Calculated properties

Within GGA-PBEsol, antipolar orthorhombic (Pbca) HfO2 with Ce on 12.5% of the cation sites (clamped to the polar phase's (001) plane at 0% biaxial strain, in its own lowest orientation, one quasi-random Hf28Ce4O64 cell) (remark: not checked against measurements) is found to have a calculated energy gap (counting any defect levels) of 2.1 eV.
the antipolar Pbca phase of ZrO2 with 6.25% cation-site La and 3.12% anion-site H substitution (no applied stress, one SQS realization with cell contents Zr30La2O62H2) was studied in GGA-PBEsol (remark: not checked against measurements), where its calculated energy gap (counting any defect levels) equals 3.6 eV.
Within HSE06 on r²SCAN+rVV10 geometries, Al,Mo-codoped polar orthorhombic Hf0.5Zr0.5O2 (Pca2₁) with 12.5% Al and 6.25% Mo on the cation sites (stress-free, one Hf13Zr13Al4Mo2O64 SQS, homogeneous ferroelectric reversal, oxygen shifting across the cation planes via the Pbcm phase) is found to have a calculated energy gap (at the transition state) of 2.2 eV.
a (001) MgO/ZnO superlattice in the rock-salt structure (I4/mmm symmetry, alternating blocks of 2 and 1 cation planes, mechanically free) was studied in DD-PBE0 on r²SCAN+rVV10 geometries (remark: not checked against measurements), where its calculated energy gap equals 5.2 eV.
Within GGA-PBEsol, tetragonal (P42/nmc) Hf0.5Zr0.5O2 with Sc on 6.25% of the cation sites and H on 3.12% of the anion sites (stress-free, one quasi-random Hf15Zr15Sc2O62H2 cell) (remark: not checked against measurements) is found to have a calculated energy gap (counting any defect levels) of 3.8 eV.
Within GGA-PBEsol, antipolar orthorhombic (Pbca) Hf0.5Zr0.5O2 with Ho on 12.5% of the cation sites and compensating vacancies on 3.12% of the O sites (stress-free, one quasi-random Hf14Zr14Ho4O62 cell) (remark: not checked against measurements; 4f levels left out) is found to have a calculated energy gap (counting any defect levels) of 3.7 eV.
Within HSE06 on r²SCAN+rVV10 geometries, a PtSe2 monolayer on a polar CuBiP2Se6 monolayer (commensurate √3×√3/1×1 stack, 30° relative rotation, matching strain applied to the polar layer, its dipole moment directed away from PtSe2, which faces its copper-free side) (remark: not checked against measurements) is found to have a calculated energy gap of 1.9 eV.
Within HSE06 on r²SCAN+rVV10 geometries, Mg-substituted polar orthorhombic Hf0.5Zr0.5O2 with Mg on 6.25% of cation sites and 3.12% of the O sites vacant to compensate it (in-plane lattice fixed to the polar phase's (111) plane at +2% biaxial strain, most stable orientation of this phase, one Hf15Zr15Mg2O62 special quasirandom structure) (remark: not checked against measurements) is found to have a calculated energy gap (counting any defect levels) of 5.5 eV.
Within GGA-PBEsol, layered hexagonal (held flat) GaN with Mg on 6.25% of the cation sites and Mo on 2.08% of the cation sites (stress-free, one quasi-random Ga44Mg3MoN48 cell) (remark: the same calculation in HSE06 missed its lab check) is found to have a calculated energy gap (counting any defect levels) of 1.0 eV.
Within HSE06 on r²SCAN+rVV10 geometries, lanthanum and tantalum co-doped Hf0.5Zr0.5O2, antipolar orthorhombic phase (Pbca), at 6.25% and 6.25% of cation sites, respectively (in-plane lattice fixed to the polar phase's (001) plane at 0% biaxial strain, most stable orientation of this phase, one Hf14Zr14La2Ta2O64 special quasirandom structure) (remark: not checked against measurements) is found to have a calculated energy gap (counting any defect levels) of 5.2 eV.
Within HSE06 on r²SCAN+rVV10 geometries, wurtzite AlN co-doped with Mg (16.7% of cation sites) and Si (16.7% of cation sites) ((0001) film, +2% biaxial strain, one Al32Mg8Si8N48 SQS, lowest-barrier unconstrained switching path found, 48 f.u.) is found to have a calculated energy gap (at the transition state) of 4.0 eV.
zb-ZnO with 8.33% of the cations replaced by Na and 4.17% of the O sites left vacant for charge compensation (no applied stress, one SQS realization with cell contents Zn44Na4O46) was studied in HSE06 on r²SCAN+rVV10 geometries (remark: this method missed its lab check), where its calculated energy gap (counting any defect levels) equals 2.2 eV.
h-BN-like GaN with 16.7% In substitution on the cation sublattice, layers constrained to be planar (epitaxially strained to the (0001) plane of the wurtzite phase at 0% biaxial strain, single Ga40In8N48 SQS) was studied in HSE06 on r²SCAN+rVV10 geometries (remark: this method missed its lab check), where its calculated energy gap (counting any defect levels) equals 2.8 eV.
3.12 cat.% Sr-doped tetragonal ZrO2 (P42/nmc) with 1.56% compensating plus 3.12% uncompensated vacancies on the O sites (no applied stress, one SQS realization with cell contents Zr31SrO61) was studied in r²SCAN+rVV10 (remark: not checked against measurements), where its calculated energy gap (counting any defect levels) equals 1.4 eV.
wurtzite Al0.75Sc0.25N with Be on 2.08% of the cation sites and O on 2.08% of the anion sites (stress-free, one quasi-random Al35Sc12BeN47O cell) was studied in HSE06 on r²SCAN+rVV10 geometries (remark: this method missed its lab check), where its calculated energy gap (counting any defect levels) equals 4.8 eV.
Within HSE06 on r²SCAN+rVV10 geometries, Mg,Ta-codoped polar orthorhombic Hf0.5Zr0.5O2 (Pca2₁) with 6.25% Mg and 12.5% Ta on the cation sites (no applied stress, one SQS realization with cell contents Hf13Zr13Ta4Mg2O64) (remark: not checked against measurements) is found to have a calculated energy gap (counting any defect levels) of 5.0 eV.
Within HSE06 on r²SCAN+rVV10 geometries, wurtzite AlN co-doped with Ca (8.33% of cation sites) and Zr (8.33% of cation sites) ((0001) film, -1% biaxial strain, one Al40Ca4Zr4N48 SQS, lowest-barrier unconstrained switching path found, 48 f.u.) is found to have a calculated energy gap (at the transition state) of 3.7 eV.
wurtzite GaN co-doped with Zn (16.7% of cation sites) and Zr (16.7% of cation sites) ((0001) film with ε_xx = ε_yy = +2% in the film plane, one Ga32Zn8Zr8N48 SQS supercell, all dipoles reversed together via the layered hexagonal structure) was studied in HSE06 on r²SCAN+rVV10 geometries, where its calculated energy gap (at the transition state) equals 2.5 eV.
wurtzite AlN co-doped with B (8.33% of cation sites) and La (8.33% of cation sites) (zero stress, single Al40B4La4N48 SQS, homogeneous polarization switching via the nonpolar h-BN-like phase) was studied in HSE06 on r²SCAN+rVV10 geometries, where its calculated energy gap (at the transition state) equals 3.2 eV.
BaZrO3 perovskite with 2 Ga on Zr sites and 1 oxygen vacancy per 8 f.u. (most stable configuration found, relaxed to zero stress, Amm2 symmetry) was studied in DFT-LDA (remark: not checked against measurements), where its calculated energy gap equals 2.9 eV.
3.12 cat.% Ca-doped tetragonal HfO2 (P42/nmc) with 1.56% compensating plus 3.12% uncompensated vacancies on the O sites (no applied stress, one SQS realization with cell contents Hf31CaO61) was studied in GGA-PBEsol (remark: not checked against measurements; the tetragonal cell is distorted, and is tetragonal only on average), where its calculated energy gap (counting any defect levels) equals 1.0 eV.
Within HSE06 on r²SCAN+rVV10 geometries, polar orthorhombic (Pca21) Hf0.5Zr0.5O2 with Zn on 3.12% of the cation sites and compensating vacancies on 1.56% of the O sites ((001) film at +2% biaxial strain, one quasi-random Zr16Hf15ZnO63 cell, uniform polarization reversal through the tetragonal structure) (remark: the band's highest image may be no saddle; the tetragonal structure is no minimum here, so the path may pass by others) is found to have a calculated energy gap (at the transition state) of 5.5 eV.
Be-Ge codoped zincblende GaN with 4.17% and 4.17% of the cations replaced, respectively (no applied stress, one SQS realization with cell contents Ga44Be2Ge2N48) was studied in HSE06 on r²SCAN+rVV10 geometries (remark: this method missed its lab check), where its calculated energy gap (counting any defect levels) equals 3.0 eV.
rock salt AlN with In on 4.17% of the cation sites and Lu on 4.17% of the cation sites (stress-free, one quasi-random Al44In2Lu2N48 cell) was studied in HSE06 on r²SCAN+rVV10 geometries (remark: this method missed its lab check), where its calculated energy gap (counting any defect levels) equals 5.2 eV.
Within HSE06 on r²SCAN+rVV10 geometries, polar orthorhombic (Pca21) Hf0.5Zr0.5O2 with Ba on 3.12% of the cation sites and compensating vacancies on 1.56% of the O sites (clamped to the polar phase's (001) plane at +2% biaxial strain, in its own lowest orientation, one quasi-random Zr16Hf15BaO63 cell) (remark: not checked against measurements) is found to have a calculated energy gap (counting any defect levels) of 5.4 eV.
w-Zn0.67Mg0.33O with 2.08% Si and 2.08% compensating vacancies on the cation sublattice (zero stress, single Zn30Mg16SiO48 SQS, lowest-energy unconstrained switching path found, 48 f.u. reversed) was studied in HSE06 on r²SCAN+rVV10 geometries, where its calculated energy gap (at the transition state) equals 2.9 eV.
Within DFT-LDA, layered hexagonal (held flat) AlN with Ca on 16.7% of the cation sites and Hf on 16.7% of the cation sites (clamped to the wurtzite phase's (0001) plane at -2% biaxial strain, one quasi-random Al32Ca8Hf8N48 cell) (remark: the same calculation in HSE06 missed its lab check) is found to have a calculated energy gap (counting any defect levels) of 1.3 eV.
polar orthorhombic (Pca21) ZrO2 with Sn on 6.25% of the cation sites (clamped to the polar phase's (111) plane at 0% biaxial strain, in its own lowest orientation, one quasi-random Zr30Sn2O64 cell) was studied in HSE06 on r²SCAN+rVV10 geometries (remark: not checked against measurements), where its calculated energy gap (counting any defect levels) equals 5.3 eV.
Na-doped monoclinic ZrO2 (P21/c) with Na on 6.25% of cation sites and charge-compensating vacancies on 4.69% of O sites (no applied stress, one SQS realization with cell contents Zr30Na2O61) was studied in HSE (remark: not checked against measurements), where its calculated energy gap (counting any defect levels) equals 5.2 eV.
Within HSE06 on r²SCAN+rVV10 geometries, wurtzite AlN with In on 16.7% of the cation sites and Y on 16.7% of the cation sites (stress-free, one quasi-random Al32In8Y8N48 cell, uniform polarization reversal through the layered hexagonal structure) is found to have a calculated energy gap (at the transition state) of 2.8 eV.
perovskite-phase BaZrO3 with La occupying 1 of the Ba sites and N occupying 1 of the O sites in 8 formula units (lowest in energy of the arrangements tried, cell shape and volume relaxed, space group C2) was studied in DD-PBE0 on r²SCAN+rVV10 geometries (remark: not checked against measurements), where its calculated energy gap equals 4.1 eV.
B-Lu co-doped h-BN-like AlN (4.17% B, 4.17% Lu of cation sites), constrained to be planar (no applied stress, one SQS realization with cell contents Al44B2Lu2N48) was studied in HSE06 on r²SCAN+rVV10 geometries (remark: this method missed its lab check), where its calculated energy gap (counting any defect levels) equals 4.1 eV.